HSE06 ΔSCF on r2SCAN+rVV10 geometries run on (101) surface of α-cristobalite SiO2 with a single-silanol density of 4.9 nm⁻², surface O atom (bonded to Si, and to Si of the adsorbate; 0.4 Å below the adsorbate-free surface's top heavy atom) beside the adsorbed product of the step O-H* + Si(OEt)4 → O-Si(OEt)3* + EtOH, adsorbate coverage of 0.61 per nm² (remark: its lab check passed, but had no case like this; the product may have lower forms) finished: O 1s XPS peak position on a binding-energy scale zeroed at the adsorbate-free surface's vacuum level and calibrated with one measured line = 537.99 eV, O 1s chemical shift referenced to the substrate's own O 1s line = 0.04 eV
DFT-r2SCAN run on diffusion of the Al vacancy along the coincidence interface of RuAl(110) with Si-terminated 3C-SiC(111), 13:20 coincidence cell, rotation angle 16.1°, SiC strained by 0.8% and -1.3% (remark: this method missed its lab check; an idealized interface; not relaxed in its magnetic state) finished: E_seg relative to the same defect in bulk RuAl (negative = bound) = -1.42 eV
rev-vdW-DF2 run on CHCHC(O)CHCHCCH_ads on molybdenum (110) finished: smallest bond length between C of the adsorbate and Mo of the surface = 2.15 angstrom, smallest bond length between O of the adsorbate and Mo of the surface = 2.09 angstrom, longest intra-adsorbate C-C bond length = 1.49 angstrom, adsorbate C–O bond length = 1.38 angstrom
LAK on r2SCAN geometries run on amorphous InGaZnO4 of low density (5.53 g/cm³), Zn atom (neighbours O at 1.85, 1.97 and 2.02 Å; nearest metal Zn at 2.97 Å; 4.24 Å from the defect) at an O vacancy holding one H (charge 0; as H on metal; the missing O was bonded to 1 In and 2 Ga; nearest metals Ga at 1.7 Å, In at 2.3 Å, Ga at 2.5 Å, Ga at 3.5 Å and Zn at 3.6 Å) (remark: a learned potential made the glass; it may ionize in a larger cell; this form is never the stable one in HSE06) finished: s-projected atomic spin population (PAW sphere) = 0.025 electrons, p contribution to the atom's net spin in its projector augmented-wave (PAW) sphere = 0.032 electrons, d-orbital spin population in the atom's PAW sphere = 0.013 electrons